{"formula": "Ir(111), with a quarter layer of O in fcc hollows (2×2)", "case": "C atom (bonded to H, 2 C and Mg, and to Ir of the surface) of intact adsorbed MgCp2, coverage 0.98 per nm²", "xc": "r2SCAN on r2SCAN+rVV10 geometries", "remark": "partly dissociated, with a bond stretched by over 18%", "ground-state q_Bader(C) [e]": -0.25, "Bader charge of C with the core hole (hole charge included) [e]": -1.20, "change in adsorbate Bader electron population from the ground state to the core-hole state (overestimates electron transfer)": 0.67}